With r2SCAN-L, we obtain for CsRbPb2Br6 in Pmn21 (remark: doubtful: it includes the strain energy of another functional's geometry) an enthalpy of mixing ΔH_mix from the Pnma end members CsPbBr3 and RbPbBr3 of 0.218 meV per atom.